Computed values

Within OFR2, KRbAgRhF6 in F-43m (remark: doubtful: the cell and its end members may not have kept one structure) is found to have an E_mix (ref. Rb2AgRhF6 and K2AgRhF6, both Fm-3m) of 0.542 meV per atom.